Simulation summary

## a-Ga-Zn-O (cation ratio Ga:Zn = 5:1), O atom (bonded to 4 Ga at 1.87 to 2.11 Å), defect-free quenched configuration #5
r²SCAN results
remark: such values missed their lab check; a learned potential made the glass
¹⁷O quadrupole coupling C_Q (eQV_zz/h): 2.66 MHz
quadrupolar asymmetry parameter η$_Q$: 0.40

## a-Ga-Zn-O (cation ratio Ga:Zn = 1:1), O atom (bonded to 2 Ga and 1 Zn; 3.78 Å from the defect) at interstitial H (charge +1; as a hydroxyl; nearest metals Ga at 2.4 Å, Zn at 2.5 Å, Ga at 2.6 Å, Zn at 3.1 Å and Zn at 3.1 Å)
HSE06 on r2SCAN geometries results
remark: such values missed their lab check; a learned potential made the glass; includes a lasting rearrangement of the glass
¹⁷O quadrupole coupling C_Q (eQV_zz/h): 4.25 MHz

## amorphous form of InGaZnO$_4$, O atom (bonded to 1 In and 3 Zn; 3.42 Å from the defect) at an O vacancy (charge +2; the missing O was bonded to 4 Zn; nearest metals Zn at 2.3 Å, Zn at 2.4 Å, Zn at 2.4 Å, Zn at 3.3 Å and Zn at 3.4 Å)
r²SCAN results
remark: such values missed their lab check; a learned potential made the glass
¹⁷O quadrupole coupling C_Q (eQV_zz/h): 3.73 MHz
quadrupolar asymmetry parameter η$_Q$: 0.70

## a-In-Ga-O (cation ratio In:Ga = 1:2), O atom (bonded to 3 Ga at 1.83 to 1.88 Å), defect-free quenched configuration #5
HSE06 on r2SCAN geometries results
remark: such values missed their lab check; a learned potential made the glass
¹⁷O quadrupole coupling C_Q (eQV_zz/h): 5.55 MHz

## amorphous In-Ga-Zn oxide (In:Ga:Zn = 2:1:3), O atom (bonded to 1 Ga and 2 Zn; 3.70 Å from the defect) at an O vacancy holding one H (charge -1; as H on metal; the missing O was bonded to 1 In, 1 Ga and 1 Zn; nearest metals Zn at 1.7 Å, Ga at 1.7 Å, In at 2.3 Å, In at 2.8 Å and Zn at 3.2 Å)
LAK on r2SCAN geometries results
remark: such values missed their lab check; a learned potential made the glass; it may ionize in a larger cell; metals trap two of the electrons, and in HSE06 such forms are almost never as stable as charge +1
¹⁷O quadrupole coupling C_Q (eQV_zz/h): 4.82 MHz

## amorphous form of Ga$_2$O$_3$, O atom (bonded to 3 Ga; 3.43 Å from the defect) at an O vacancy holding two H (charge +2; as one H on metal and a hydroxyl; the missing O was bonded to 3 Ga; nearest metals Ga at 1.7 Å, Ga at 2.1 Å, Ga at 2.9 Å, Ga at 3.3 Å and Ga at 3.4 Å)
HSE06 on r2SCAN geometries results
remark: such values missed their lab check; a learned potential made the glass
¹⁷O quadrupole coupling C_Q (eQV_zz/h): 6.13 MHz

## a-In-Zn-O (cation ratio In:Zn = 5:1), O atom (bonded to 4 In at 2.14 to 2.31 Å), defect-free quenched configuration #7
r²SCAN results
remark: such values missed their lab check; a learned potential made the glass
¹⁷O quadrupole coupling C_Q (eQV_zz/h): 1.97 MHz
quadrupolar asymmetry parameter η$_Q$: 0.48

## amorphous In-Ga-Zn-O (In:Ga:Zn = 10:1:1), O atom (bonded to 4 In; 2.48 Å from the defect) at an O vacancy (charge 0; the missing O was bonded to 4 In; nearest metals In at 1.4 Å, In at 2.1 Å, In at 2.2 Å, In at 2.5 Å and In at 3.8 Å)
HSE06 on r2SCAN geometries results
remark: such values missed their lab check; a learned potential made the glass; it may ionize in a larger cell
¹⁷O quadrupole coupling C_Q (eQV_zz/h): -1.98 MHz

## a-In-Zn-O (cation ratio In:Zn = 1:2), O atom (bonded to 2 In and 1 Zn; 3.09 Å from the defect) at interstitial H (charge -1; as H on metal; nearest metals Zn at 1.7 Å, In at 2.0 Å, Zn at 2.7 Å, In at 2.8 Å and Zn at 2.9 Å)
LAK on r2SCAN geometries results
remark: such values missed their lab check; a learned potential made the glass; usually not the lowest form at this charge; includes a lasting rearrangement of the glass
¹⁷O quadrupole coupling C_Q (eQV_zz/h): 3.12 MHz

## a-In-Ga-O (cation ratio In:Ga = 1:1), O atom (bonded to 3 Ga; 2.74 Å from the defect) at interstitial H (charge -1; as H on metal; nearest metals Ga at 1.5 Å, Ga at 2.6 Å, Ga at 2.9 Å, In at 2.9 Å and Ga at 3.0 Å)
HSE06 on r2SCAN geometries results
remark: such values missed their lab check; a learned potential made the glass; usually not the lowest form at this charge; includes a lasting rearrangement of the glass
¹⁷O quadrupole coupling C_Q (eQV_zz/h): 4.66 MHz

## amorphous In-Ga-Zn-O (In:Ga:Zn = 1:1:4), O atom (bonded to 2 In and 2 Zn at 1.99 to 2.40 Å), defect-free quenched configuration #6
HSE06 on r2SCAN geometries results
remark: such values missed their lab check; a learned potential made the glass
¹⁷O quadrupole coupling C_Q (eQV_zz/h): -2.57 MHz

## a-In-Zn-O (cation ratio In:Zn = 2:1), O atom (bonded to 3 In and 1 Zn; 2.88 Å from the defect) at an O vacancy holding one H (charge +1; as H on metal; the missing O was bonded to 2 In and 2 Zn; nearest metals Zn at 2.2 Å, Zn at 2.3 Å, In at 2.3 Å, In at 2.6 Å and In at 3.0 Å)
r²SCAN results
remark: such values missed their lab check; a learned potential made the glass
¹⁷O quadrupole coupling C_Q (eQV_zz/h): -3.68 MHz
quadrupolar asymmetry parameter η$_Q$: 0.70

## a-In-Ga-O (cation ratio In:Ga = 1:5), O atom (neighbours Ga at 1.93 Å (which has 5 O), Ga at 1.96 Å (4 O), In at 2.10 Å (6 O), In at 2.28 Å (6 O); 3.58 Å from the defect) at an O vacancy (charge +2; the missing O was bonded to 3 Ga; nearest metals Ga at 1.6 Å, Ga at 2.4 Å, Ga at 3.1 Å, In at 3.3 Å and Ga at 3.6 Å)
r²SCAN results
remark: such values missed their lab check; a learned potential made the glass; includes a lasting rearrangement of the glass
¹⁷O quadrupole coupling C_Q (eQV_zz/h): 3.95 MHz
quadrupolar asymmetry parameter η$_Q$: 0.16

## a-In-Zn-O (cation ratio In:Zn = 1:3), O atom (bonded to 3 In and 1 Zn; 2.92 Å from the defect) at interstitial H (charge +1; as a hydroxyl; nearest metals Zn at 2.3 Å, Zn at 2.5 Å, In at 2.8 Å, In at 2.8 Å and In at 3.0 Å)
r²SCAN results
remark: such values missed their lab check; a learned potential made the glass; includes a lasting rearrangement of the glass
¹⁷O quadrupole coupling C_Q (eQV_zz/h): -3.16 MHz
quadrupolar asymmetry parameter η$_Q$: 0.68

## a-Ga-Zn-O (cation ratio Ga:Zn = 2:1), O atom (bonded to 3 Ga; 2.82 Å from the defect) at an O vacancy (charge +2; the missing O was bonded to 2 Ga and 1 Zn; nearest metals Ga at 2.0 Å, Ga at 2.4 Å, Zn at 2.9 Å, Ga at 3.0 Å and Zn at 3.7 Å)
r²SCAN results
remark: such values missed their lab check; a learned potential made the glass; includes a lasting rearrangement of the glass
¹⁷O quadrupole coupling C_Q (eQV_zz/h): 6.22 MHz
quadrupolar asymmetry parameter η$_Q$: 0.13

## amorphous In-Ga-Zn-O (In:Ga:Zn = 1:4:1), O atom (bonded to 1 In, 1 Ga and 2 Zn; 3.13 Å from the defect) at an O vacancy (charge +2; the missing O was bonded to 1 In, 1 Ga and 1 Zn; nearest metals Ga at 2.0 Å, Zn at 2.3 Å, In at 2.8 Å, Ga at 3.1 Å and Zn at 3.1 Å)
r²SCAN results
remark: such values missed their lab check; a learned potential made the glass; includes a lasting rearrangement of the glass
¹⁷O quadrupole coupling C_Q (eQV_zz/h): 0.87 MHz
quadrupolar asymmetry parameter η$_Q$: 0.33

## amorphous In-Ga-Zn oxide (In:Ga:Zn = 3:2:1), O atom (bonded to 2 In and 1 Ga; 3.49 Å from the defect) at an O vacancy (charge +2; the missing O was bonded to 1 In, 2 Ga and 1 Zn; nearest metals In at 2.3 Å, Ga at 2.3 Å, Ga at 2.4 Å, Zn at 2.9 Å and Ga at 3.0 Å)
LAK on r2SCAN geometries results
remark: such values missed their lab check; a learned potential made the glass
¹⁷O quadrupole coupling C_Q (eQV_zz/h): 4.45 MHz

## amorphous In-Ga-Zn oxide (In:Ga:Zn = 3:1:2), O atom (bonded to 3 In and 1 Zn; 3.37 Å from the defect) at an O vacancy (charge +2; the missing O was bonded to 2 In, 1 Ga and 1 Zn; nearest metals In at 1.9 Å, Ga at 2.0 Å, In at 2.6 Å, In at 2.9 Å and Zn at 3.2 Å)
HSE06 on r2SCAN geometries results
remark: such values missed their lab check; a learned potential made the glass; includes a lasting rearrangement of the glass
¹⁷O quadrupole coupling C_Q (eQV_zz/h): 2.26 MHz

## amorphous In-Ga-Zn-O (In:Ga:Zn = 5:1:6), O atom (bonded to 2 In and 2 Zn at 2.03 to 2.20 Å), defect-free quenched configuration #6
HSE06 on r2SCAN geometries results
remark: such values missed their lab check; a learned potential made the glass
¹⁷O quadrupole coupling C_Q (eQV_zz/h): -1.08 MHz

## amorphous In-Ga-Zn-O (In:Ga:Zn = 1:3:2), O atom (bonded to 2 Ga and 2 Zn at 1.92 to 2.14 Å), defect-free quenched configuration #8
r²SCAN results
remark: such values missed their lab check; a learned potential made the glass
¹⁷O quadrupole coupling C_Q (eQV_zz/h): 2.49 MHz
quadrupolar asymmetry parameter η$_Q$: 0.57

## amorphous In-Ga-Zn-O (In:Ga:Zn = 2:3:1), O atom (bonded to 2 Ga and 1 Zn; 3.76 Å from the defect) at an O vacancy holding one H (charge +1; as H on metal; the missing O was bonded to 2 Ga and 1 Zn; nearest metals Ga at 1.7 Å, Zn at 2.2 Å, Ga at 2.2 Å, Zn at 2.8 Å and Ga at 3.2 Å)
r²SCAN results
remark: such values missed their lab check; a learned potential made the glass; includes a lasting rearrangement of the glass
¹⁷O quadrupole coupling C_Q (eQV_zz/h): 4.02 MHz
quadrupolar asymmetry parameter η$_Q$: 0.85

## amorphous In-Ga-Zn-O (In:Ga:Zn = 5:1:3), O atom (bonded to 2 In and 2 Zn at 1.99 to 2.27 Å) (the higher in coupling of 2 such), defect-free quenched configuration #5
r²SCAN results
remark: such values missed their lab check; a learned potential made the glass
¹⁷O quadrupole coupling C_Q (eQV_zz/h): 1.81 MHz
quadrupolar asymmetry parameter η$_Q$: 0.80

## a-In-Zn-O (cation ratio In:Zn = 1:1), O atom (bonded to 1 In and 3 Zn; 2.96 Å from the defect) at an O vacancy holding one H (charge -1; as H on metal; the missing O was bonded to 3 In; nearest metals In at 2.1 Å, In at 2.2 Å, In at 2.3 Å, Zn at 3.1 Å and Zn at 3.2 Å)
r²SCAN results
remark: such values missed their lab check; a learned potential made the glass; it may ionize in a larger cell; metals trap two of the electrons, and in HSE06 such forms are almost never as stable as charge +1
¹⁷O quadrupole coupling C_Q (eQV_zz/h): -1.44 MHz
quadrupolar asymmetry parameter η$_Q$: 0.25

## a-Ga-Zn-O (cation ratio Ga:Zn = 1:2), O atom (bonded to 4 Zn; 2.96 Å from the defect) at an O vacancy (charge 0; the missing O was bonded to 1 Ga and 3 Zn; nearest metals Zn at 1.6 Å, Zn at 1.7 Å, Ga at 1.8 Å, Zn at 2.3 Å and Zn at 3.5 Å)
r²SCAN results
remark: such values missed their lab check; a learned potential made the glass
¹⁷O quadrupole coupling C_Q (eQV_zz/h): -1.55 MHz
quadrupolar asymmetry parameter η$_Q$: 0.60